{"formula": "UIn5", "sg": "Cmmm", "xc": "DFT (r2SCAN)", "density [g/cm³]": 8.83, "cohesive energy [eV/atom]": 3.02, "states at Fermi level [per eV per atom]": 0.467}
{"formula": "GaInP2/Ge heterojunction with cation–Ge interface bonds, Ga–Sn pairs and +1% strain in the Ge", "xc": "DFT (PBEsol)", "size of the barrier's strain [%]": 1.30}
{"formula": "Sn3Tl2O7", "sg": "No. 2", "xc": "DFT (r2SCAN)", "density [g/cm³]": 6.98, "energy above competing phases [meV/atom]": 63, "cohesive energy [eV/atom]": 4.34}
{"formula": "Cu2RbSi", "sg": "No. 194", "xc": "r²SCAN+rVV10", "volume [Å³/atom]": 22}